| compound | symmetry | case | functional | result |
|---|---|---|---|---|
| BaB2HfO6 | #148 | - | HSE | elastic constant C13 67.88 GPa; elastic constant C33 90.49 GPa; elastic constant C44 24.60 GPa; Poisson's ratio (Hill average) 0.309; longitudinal speed of sound in a polycrystal 5.319 km/s; transverse speed of sound in a polycrystal 2.795 km/s |
| Be2SnSiP4 | #82 | - | DFT-LDA | hole mass (harmonic mean over directions) 0.261 m_e |
| Zn5S2SeTe2 | #160 | +1.5% uniaxial strain along [1-100] | Stillinger-Weber (force field) | energy relative to the unstrained cell 1.945 meV/atom; uniaxial stress, positive in tension 1.716 GPa |
| AgIn2PS2 | #119 | - | evGW0@r2SCAN | calculated smallest direct gap 1.050 eV |
| Ta2GaC | #166 | - | GAM | resistivity times mean free path, ρλ (in the basal plane) 9.158 10⁻¹⁶ Ω m²; resistivity times mean free path, ρλ (along c) 11.27 10⁻¹⁶ Ω m²; energy relative to the R3m structure 119.3 meV/atom |
| LaFBr2 | #194 | +0.75% uniaxial strain along [11-20] | HSE06+D3 | lattice constant a 4.205 Å; mean distance to the nearest neighbour 2.765 Å; shortest distance from F to its first shell of neighbours 2.422 Å; longest distance from F to its first shell of neighbours 2.440 Å |
| CuCd2AlSe4 | I-42m | - | GGA-PBEsol | bulk modulus 61 GPa |
| MgPb3S2Se2 | #166 | - | PET-OMAD-S (machine-learned potential) | lowest optical phonon at the zone centre (negative if imaginary) 46.32 cm⁻¹ |